Computed values

r2SCAN meta-GGA gives CdMg2O12Sn4Zn in Pm, #6 (remark: doubtful: it includes the strain energy of another functional's geometry) a mixing enthalpy with respect to Pmc21 MgZnSn2O6 and Pmc21 MgCdSn2O6 of 3.202 meV per atom.